{"compound": "YHOSe(100) surface", "space_group": "#11", "system": "20.6 Å slab", "method": "SevenNet-l3i5+D3(BJ) (machine-learned potential)", "surface energy [J m⁻²]": 0.63}
{"compound": "Cd3S2Se(010) surface", "space_group": "#43", "system": "18.8 Å slab", "method": "PBEsol", "surface energy [J m⁻²]": 0.38}
{"compound": "Sc4PtNi3(11-20) surface", "space_group": "#166", "system": "8.9 Å slab", "method": "r2SCAN+rVV10", "remark": "doubtful: it includes the strain energy of another functional's geometry", "surface energy [J m⁻²]": 1.58}
{"compound": "Ti5Ge(010) surface", "space_group": "#65", "system": "19.1 Å slab", "method": "LDA+SOC", "surface energy [J m⁻²]": 2.20}
{"compound": "Sr3NBi(11-20) surface", "space_group": "#194", "system": "14.5 Å slab", "method": "PBEsol", "surface energy [J m⁻²]": 0.69}
{"compound": "Ta4Ir", "space_group": "I4/m", "system": "(100) surface, 10.7 Å film", "method": "BEEF-vdW", "remark": "doubtful: it includes the strain energy of another functional's geometry", "surface energy [J m⁻²]": 2.82}
{"compound": "Ba2PoMnO6", "space_group": "Fm-3m", "system": "(110) surface, 11.6 Å film", "method": "HSE12", "remark": "not the ground state; doubtful: it includes the strain energy of another functional's geometry", "surface energy [J m⁻²]": 0.99}
{"compound": "Ag3CuAl2", "space_group": "P4mm", "system": "(110) surface, 6.4 Å film", "method": "r2SCAN", "surface energy [J m⁻²]": 1.08}
{"compound": "TiTa2WN4", "space_group": "P3m1", "system": "(11-20) surface, 4.3 Å film", "method": "r2SCAN+D3(BJ)+SOC", "remark": "doubtful: it includes the strain energy of another functional's geometry", "surface energy [J m⁻²]": 3.57}
{"compound": "SrMgAgAl2", "space_group": "Imm2", "system": "(010) surface, 9.0 Å film", "method": "HSE12s", "remark": "doubtful: it includes the strain energy of another functional's geometry", "surface energy [J m⁻²]": 0.86}
{"compound": "Sr4Bi2O", "space_group": "I4mm", "system": "(100) surface, 9.9 Å film", "method": "LDA", "remark": "doubtful: it includes the strain energy of another functional's geometry", "surface energy [J m⁻²]": 0.83}
{"compound": "Ir2Ni(010) surface", "space_group": "#71", "system": "12.9 Å slab", "method": "LDA (VWN)", "remark": "doubtful: it includes the strain energy of another functional's geometry", "surface energy [J m⁻²]": 3.27}
{"compound": "BaY4In5(101) surface", "space_group": "#123", "system": "11.1 Å slab", "method": "HSE06", "remark": "doubtful: it includes the strain energy of another functional's geometry", "surface energy [J m⁻²]": 1.02}
{"compound": "GaAl4N5(100) surface", "space_group": "#82", "system": "10.4 Å slab", "method": "PET-OMat-S+D3(BJ) (machine-learned potential)", "surface energy [J m⁻²]": 4.33}
{"compound": "Y8IrZn2(110) surface", "space_group": "#12", "system": "14.5 Å slab", "method": "PBEsol", "surface energy [J m⁻²]": 1.11}
{"compound": "Ti2Nb2CN3(110) surface", "space_group": "#99", "system": "10.8 Å slab", "method": "N12", "remark": "doubtful: it includes the strain energy of another functional's geometry", "surface energy [J m⁻²]": 1.33}
{"compound": "LaTaGe", "space_group": "P4/nmm", "system": "(100) surface, 6.1 Å film", "method": "HSE06", "remark": "doubtful: it includes the strain energy of another functional's geometry", "surface energy [J m⁻²]": 1.66}
{"compound": "ZnTe", "space_group": "P42/mnm", "system": "(100) surface, 11.1 Å film", "expt.": "ZnTe (F-43m): surface energy = 0.56 J/m² ((110) face, fracture energy, fracture experiments)", "method": "r2SCAN+SOC", "remark": "doubtful: it includes the strain energy of another functional's geometry", "surface energy [J m⁻²]": 0.19}
{"compound": "Sr6Rh2Ag(11-20) surface", "space_group": "#162", "system": "7.4 Å slab", "method": "PBEsol", "surface energy [J m⁻²]": 0.51}
{"compound": "Li2CaI4(010) surface", "space_group": "#12", "system": "11.4 Å slab", "method": "PET-OMat-S (machine-learned potential)", "surface energy [J m⁻²]": 0.19}
{"compound": "TaIrSi", "space_group": "Pnma", "system": "(110) surface, 8.1 Å film", "method": "PET-OMAD-S (machine-learned potential)", "surface energy [J m⁻²]": 2.77}
{"compound": "Hg3S2Se(010) surface", "space_group": "#9", "system": "19.0 Å slab", "method": "PBEsol", "surface energy [J m⁻²]": 0.22}
{"compound": "Hf2Ga2Al(100) surface", "space_group": "#43", "system": "7.0 Å slab", "method": "HSE06", "remark": "doubtful: it includes the strain energy of another functional's geometry", "surface energy [J m⁻²]": 1.80}
{"compound": "Sc3Cu4Si2(10-10) surface", "space_group": "#189", "system": "21.9 Å slab", "method": "r2SCAN", "surface energy [J m⁻²]": 1.88}